| formula | space group | case | theory | mean density of states in a window of roughly ±0.4 eV centred on E_F [states/eV per atom] |
|---|---|---|---|---|
| Ba3GaO5 | I4/mcm | neutral Ba vacancy (8-fold site), 36-atom cell | PBEsol | 1.128 |
| C2NbTa | P-1 | neutral C vacancy (V_C) (site 1 of 5), supercell of 32 atoms | HSE06 | 0.296 |